W_Si at the (131) twin boundary in C54 TiSi<sub>2</sub>, solute coverage of one atom per 0.73 nm², a < b < c setting; RPBE (remark: not checked against measurements); Rice-Wang change in work of separation per solute atom, solute left in its as-cleaved position (negative if embrittling): 0.27 eV
copper at the coincidence-lattice interface between the (001) faces of W and TiN, Γ = 1/0.80 atoms/nm², 8:9 interface supercell, twisted by 45°, TiN lattice strained -0.2% and -0.2%; PBEsol (remark: the same calculation in r2SCAN missed its lab check; an idealized interface, with no sites tried inside the TiN); Rice-Wang change in work of separation per solute atom, solute on the W fracture surface (negative if embrittling): -0.09 eV
La at the Σ3 (112)[1-10] symmetric tilt grain boundary in bcc Mo, one solute atom per 0.73 nm²; r2SCAN (remark: only its sign was checked against measurements); Rice-Wang change in work of separation per solute atom, solute left in its as-cleaved position (negative if embrittling): -4.33 eV; solute-induced change in work of separation, without solute migration to a more stable surface site: -0.95 J m⁻²
F at the Σ13 (510)[001] symmetric tilt grain boundary in bcc W, one solute atom per 0.77 nm²; r2SCAN (remark: only its sign was checked against measurements; the fracture surfaces are metastable); Rice-Wang change in work of separation per solute atom, solute left in its as-cleaved position (negative if embrittling): -3.27 eV; solute-induced change in work of separation, without solute migration to a more stable surface site: -0.68 J m⁻²
Ni substituting for Si at the coincidence interface of tetragonal MoSi<sub>2</sub>(110) with Ti-terminated TiN(111), Γ = 1/0.71 atoms/nm², 4:9 interface supercell, twisted by 0.1°, TiN lattice strained 0.9% and 0.6%; PBEsol (remark: the same calculation in r2SCAN missed its lab check; an idealized interface, with no sites tried inside the TiN; the conductor would break within itself first); free-surface minus interface segregation energy per solute atom (Rice-Wang, negative = embrittling), with the solute on the TiN fracture surface: 0.92 eV
Ta→Al substitution (Ta in place of Al) at the Σ3 (112)[1-10] symmetric tilt GB in CsCl-structure IrAl, areal solute density 1/0.88 nm⁻²; r2SCAN (remark: not checked against measurements); Rice-Wang change in work of separation per solute atom, solute left in its as-cleaved position (negative if embrittling): 0.24 eV; solute-induced change in work of separation, without solute migration to a more stable surface site: 0.04 J m⁻²; solute segregation energy to the free surface of IrAl, substitutional bulk reference, no migration to another surface site after cleavage (negative favours segregation): -0.71 eV
Zr at the Ru(0001)/Si-terminated 3C-SiC(111) coincidence interface, Γ = 1/0.76 atoms/nm², 4:3 interface supercell, twisted by 30°, SiC lattice strained 1.4% and 1.4%; PBEsol (remark: the same calculation in r2SCAN missed its lab check; an idealized interface, with no sites tried inside the SiC; a lower, rearranged form on a fracture surface isn't counted; includes a transfer of charge that parted faces wouldn't have); free-surface minus interface segregation energy per solute atom (Rice-Wang, negative = embrittling), with the solute on the SiC fracture surface: 1.46 eV
P substituting for Ir at the coincidence interface of IrAl(110) with O-terminated α-quartz SiO2(0001), one solute atom per 1.27 nm², matched at 10:6 surface cells, rotated by 0°, SiO2 strained by 1.4% and -0.6%; r2SCAN (remark: this method missed its lab check; an idealized interface, with no sites tried inside the SiO2; the partner has distorted; the host has moments that may be an artifact; the fracture surfaces are metastable; a lower, rearranged form isn't counted; the conductor would break within itself first; the bare oxygen-rich face may have a lower form); free-surface minus interface segregation energy per solute atom (Rice-Wang, negative = embrittling), with the solute on the IrAl fracture surface: 0.17 eV; ΔW<sub>sep</sub> (solute on the IrAl fracture surface): 0.02 J m⁻²
F at the Σ11 (113)[1-10] symmetric tilt grain boundary of fcc Al, areal solute density 1/0.93 nm⁻²; r2SCAN (remark: only its sign was checked against measurements); Rice-Wang change in work of separation per solute atom, solute left in its as-cleaved position (negative if embrittling): -1.05 eV; solute-induced change in work of separation, without solute migration to a more stable surface site: -0.18 J m⁻²
Cu_Mo at the coincidence interface of tetragonal MoSi<sub>2</sub>(110) with elemental Ti(0001), one solute per 0.71 nm² of interface, lattice-matched at 4:9 surface cells with a 0.1° twist, mismatch strain of 2.8% and 2.5% taken up by Ti; r2SCAN (remark: this method missed its lab check; an idealized interface, with no sites tried inside the Ti; the conductor would break within itself first); free-surface minus interface segregation energy per solute atom (Rice-Wang, negative = embrittling), with the solute on the MoSi<sub>2</sub> fracture surface: -0.42 eV; ΔW<sub>sep</sub> (solute on the MoSi<sub>2</sub> fracture surface): -0.10 J m⁻²
Ti replacing Sc at the coincidence-site interface joining the (111) face of Al<sub>3</sub>Sc to the Si-terminated (111) face of 3C-SiC, Γ = 1/1.16 atoms/nm², 4:13 interface supercell, twisted by 13.9°, SiC lattice strained 4.1% and 4.1%; r2SCAN (remark: this method missed its lab check; an idealized interface, with no sites tried inside the SiC; the conductor would break within itself first); free-surface minus interface segregation energy per solute atom (Rice-Wang, negative = embrittling), with the solute on the Al<sub>3</sub>Sc fracture surface: 0.57 eV; ΔW<sub>sep</sub> (solute on the Al<sub>3</sub>Sc fracture surface): 0.08 J m⁻²
Mn-for-Co substitution at the coincidence-site-lattice interface of CoSi<sub>2</sub>(111) (Si-terminated) and TaN(0001) (WC-type, Ta-terminated), Γ = 1/0.86 atoms/nm², 7:12 interface supercell, twisted by 10.9°, TaN lattice strained -2.2% and -2.2%; PBEsol (remark: the same calculation in r2SCAN missed its lab check; an idealized interface, with no sites tried inside the TaN; the conductor would break within itself first); free-surface minus interface segregation energy per solute atom (Rice-Wang, negative = embrittling), with the solute on the CoSi<sub>2</sub> fracture surface: 0.66 eV
substitutional Co at an Al site of the coincidence interface joining Al-terminated θ-phase CuAl<sub>2</sub>(001) to N-terminated WC-structured TaN(0001), Γ = 1/1.08 atoms/nm², 3:15 interface supercell, twisted by 15°, TaN lattice strained 0.1% and -3.7%; RPBE (remark: the same calculation in r2SCAN missed its lab check; an idealized interface, with no sites tried inside the TaN; may depend strongly on the coverage; the conductor would break within itself first; the fracture surfaces are metastable); free-surface minus interface segregation energy per solute atom (Rice-Wang, negative = embrittling), with the solute on the CuAl<sub>2</sub> fracture surface: -0.65 eV
Cr at the Ru(0001)/Ta-terminated WC-type TaN(0001) coincidence interface, Γ = 1/1.01 atoms/nm², 16:13 interface supercell, twisted by 13.9°, TaN lattice strained 2.2% and 2.2%; PBEsol (remark: the same calculation in r2SCAN missed its lab check; an idealized interface, with no sites tried inside the TaN; the conductor would break within itself first); free-surface minus interface segregation energy per solute atom (Rice-Wang, negative = embrittling), with the solute on the TaN fracture surface: 1.16 eV
Ta→Rh substitution (Ta in place of Rh) at the Σ3 (111)[1-10] symmetric tilt GB in CsCl-structure RhAl, areal solute density 1/0.61 nm⁻²; RPBE (remark: not checked against measurements; the fracture surfaces are metastable); Rice-Wang change in work of separation per solute atom, solute left in its as-cleaved position (negative if embrittling): 0.68 eV
tungsten solute at the Σ7 CSL symmetric tilt boundary (321)[-111] in fcc rhodium, areal solute density 1/0.81 nm⁻²; PBEsol (remark: only its sign in r2SCAN was checked against measurements); free-surface minus interface segregation energy per solute atom (Rice-Wang, negative = embrittling), with the most stable site on either fracture surface: -0.28 eV
cobalt at the (0001)/(0001) ruthenium–titanium coincidence interface, one solute per 1.01 nm² of interface, lattice-matched at 16:13 surface cells with a 13.9° twist, mismatch strain of 2.2% and 2.2% taken up by Ti; PBEsol (remark: the same calculation in r2SCAN missed its lab check; an idealized interface, with no sites tried inside the Ti; the conductor would break within itself first); Rice-Wang change in work of separation per solute atom, solute on the Ti fracture surface (negative if embrittling): -0.14 eV
Sb at the Mo/β-Si<sub>3</sub>N<sub>4</sub> coincidence phase boundary, (110) plane of Mo against (0001) plane of β-Si<sub>3</sub>N<sub>4</sub>, Γ = 1/1.05 atoms/nm², 15:2 interface supercell, twisted by 19.5°, Si<sub>3</sub>N<sub>4</sub> lattice strained 3.6% and 1.5%; PBEsol (remark: the same calculation in r2SCAN missed its lab check; an idealized interface, with no sites tried inside the Si3N4; the fracture surfaces are metastable); Rice-Wang change in work of separation per solute atom, solute on the Mo fracture surface (negative if embrittling): -1.42 eV
Ti replacing Si at the (111) twin boundary in NiSi with the MnP structure, areal solute density 1/1.14 nm⁻²; r2SCAN (remark: not checked against measurements; the cut leaves faces that lie above the crystal's plain ones); free-surface minus interface segregation energy per solute atom (Rice-Wang, negative = embrittling), with the most stable site on either fracture surface: -0.42 eV; ΔW<sub>sep</sub> (solute at its lowest-energy fracture-surface site): -0.06 J m⁻²; free-surface segregation energy ΔE<sub>seg</sub>^FS in NiSi, relative to the solute on a substitutional bulk site, for the most stable site on either fracture surface (negative = segregation favored): -0.84 eV
In solute at the (11-21)[1-100] symmetrical tilt grain boundary in hcp Ru, areal solute density 1/0.84 nm⁻²; RPBE (remark: only its sign in r2SCAN was checked against measurements); free-surface minus interface segregation energy per solute atom (Rice-Wang, negative = embrittling), with the most stable site on either fracture surface: -2.38 eV
Mo segregated at the Σ9 (114)[1-10] symmetric tilt grain boundary in fcc Ir, areal solute density 1/1.25 nm⁻²; PBEsol (remark: only its sign in r2SCAN was checked against measurements; the parted cell's thin grains changed as it relaxed); free-surface minus interface segregation energy per solute atom (Rice-Wang, negative = embrittling), with the most stable site on either fracture surface: 0.06 eV
interstitial C at the coincidence interface of Si-terminated CoSi2(111) with N-terminated wurtzite AlN(000-1), Γ = 1/1.10 atoms/nm², 9:13 interface supercell, twisted by 13.9°, AlN lattice strained 0.7% and 0.7%; PBEsol (remark: the same calculation in r2SCAN missed its lab check; an idealized interface, with no sites tried inside the AlN; it's nearly two separate defects in one place; on the faces it's nearly two separate defects; the conductor would break within itself first); free-surface minus interface segregation energy per solute atom (Rice-Wang, negative = embrittling), with the solute on the CoSi<sub>2</sub> fracture surface: 0.43 eV
Ru at the coincidence interface of Mo(110) with N-terminated wurtzite AlN(000-1), one solute atom per 0.84 nm², matched at 6:5 surface cells, rotated by 19.5°, AlN strained by 1.4% and -0.6%; r2SCAN (remark: this method missed its lab check; an idealized interface, with no sites tried inside the AlN; includes a transfer of charge that parted faces wouldn't have); free-surface minus interface segregation energy per solute atom (Rice-Wang, negative = embrittling), with the solute on the AlN fracture surface: 0.45 eV; ΔW<sub>sep</sub> (solute on the AlN fracture surface): 0.09 J m⁻²
Pd at the coincidence interface of Cu(111) with Ti(0001), one solute atom per 0.66 nm², matched at 4:3 surface cells, rotated by 30°, Ti strained by -0.6% and -0.6%; r2SCAN (remark: this method missed its lab check; an idealized interface, with no sites tried inside the Ti; the conductor would break within itself first); Rice-Wang change in work of separation per solute atom, solute on the Ti fracture surface (negative if embrittling): -0.04 eV; ΔW<sub>sep</sub> (solute on the Ti fracture surface): -0.01 J m⁻²
Co substituting for Si at the (114)[1-10] symmetric tilt grain boundary in C11b MoSi2, one solute atom per 0.81 nm²; r2SCAN (remark: not checked against measurements; the host has moments that may be an artifact; the fracture surfaces are metastable); Rice-Wang change in work of separation per solute atom, solute left in its as-cleaved position (negative if embrittling): 1.83 eV; solute-induced change in work of separation, without solute migration to a more stable surface site: 0.36 J m⁻²; solute segregation energy to the free surface of MoSi<sub>2</sub>, substitutional bulk reference, no migration to another surface site after cleavage (negative favours segregation): -0.86 eV
Ti at the Rh/β-Si<sub>3</sub>N<sub>4</sub> coincidence phase boundary, (111) plane of Rh against (0001) plane of β-Si<sub>3</sub>N<sub>4</sub>, Γ = 1/1.56 atoms/nm², 25:3 interface supercell, twisted by 30°, Si<sub>3</sub>N<sub>4</sub> lattice strained 2% and 2%; PBEsol (remark: the same calculation in r2SCAN missed its lab check; an idealized interface, with no sites tried inside the Si3N4; the fracture surfaces are metastable; includes a transfer of charge that parted faces wouldn't have); free-surface minus interface segregation energy per solute atom (Rice-Wang, negative = embrittling), with the solute on the Si<sub>3</sub>N<sub>4</sub> fracture surface: 1.93 eV
Co substituting for Cu at the coincidence interface of Al-terminated θ-CuAl2(001) with Ti(0001), one solute per 1.08 nm² of interface, lattice-matched at 3:15 surface cells with a 15° twist, mismatch strain of 0.1% and -3.6% taken up by Ti; RPBE (remark: the same calculation in r2SCAN missed its lab check; an idealized interface, with no sites tried inside the Ti; the partner has distorted; the interface was relaxed in a higher electronic state; its electronic state is unsure; the conductor would break within itself first; the fracture surfaces are metastable); free-surface minus interface segregation energy per solute atom (Rice-Wang, negative = embrittling), with the solute on the CuAl<sub>2</sub> fracture surface: -0.18 eV
interstitial O at the coincidence interface of Si-terminated CoSi2(111) with β-Si3N4(0001), Γ = 1/0.49 atoms/nm², 4:1 interface supercell, twisted by 0°, Si<sub>3</sub>N<sub>4</sub> lattice strained -1.2% and -1.2%; PBEsol (remark: the same calculation in r2SCAN missed its lab check; an idealized interface, with no sites tried inside the Si3N4; depends on the coverage, as the cell is narrow; the fracture surfaces are metastable; includes a transfer of charge that parted faces wouldn't have); free-surface minus interface segregation energy per solute atom (Rice-Wang, negative = embrittling), with the solute on the Si<sub>3</sub>N<sub>4</sub> fracture surface: 1.75 eV
Ti substituting for Si at the coincidence interface of Si-terminated CoSi2(111) with Ti(0001), one solute per 0.86 nm² of interface, lattice-matched at 7:12 surface cells with a 10.9° twist, mismatch strain of -2.2% and -2.2% taken up by Ti; r2SCAN (remark: this method missed its lab check; an idealized interface, with no sites tried inside the Ti; the partner has distorted; the fracture surfaces are metastable; the host has moments that may be an artifact; the interface was relaxed in a higher electronic state; the conductor would break within itself first); free-surface minus interface segregation energy per solute atom (Rice-Wang, negative = embrittling), with the solute on the CoSi<sub>2</sub> fracture surface: 0.18 eV; ΔW<sub>sep</sub> (solute on the CoSi<sub>2</sub> fracture surface): 0.03 J m⁻²
interfacial Ti in the Rh(111)/N-TaN(0001) coincidence interface (N-terminated TaN, WC structure type), Γ = 1/1.00 atoms/nm², 16:13 interface supercell, twisted by 13.9°, TaN lattice strained 1.5% and 1.5%; r2SCAN (remark: this method missed its lab check; an idealized interface, with no sites tried inside the TaN; the host has moments that may be an artifact; the fracture surfaces are metastable); free-surface minus interface segregation energy per solute atom (Rice-Wang, negative = embrittling), with the solute on the TaN fracture surface: -0.25 eV; ΔW<sub>sep</sub> (solute on the TaN fracture surface): -0.04 J m⁻²
C at the Σ11 (113)[1-10] symmetric tilt grain boundary of fcc Au, areal solute density 1/0.71 nm⁻²; r2SCAN (remark: only its sign was checked against measurements); Rice-Wang change in work of separation per solute atom, solute left in its as-cleaved position (negative if embrittling): -0.57 eV; solute-induced change in work of separation, without solute migration to a more stable surface site: -0.13 J m⁻²
interstitial N at the coincidence interface of Si-terminated NiSi2(111) with N-terminated TiN(111), one solute atom per 0.88 nm², matched at 7:12 surface cells, rotated by 10.9°, TiN strained by -2.8% and -2.8%; PBEsol (remark: the same calculation in r2SCAN missed its lab check; an idealized interface, with no sites tried inside the TiN; the fracture surfaces are metastable; the conductor would break within itself first); free-surface minus interface segregation energy per solute atom (Rice-Wang, negative = embrittling), with the solute on the TiN fracture surface: 0.43 eV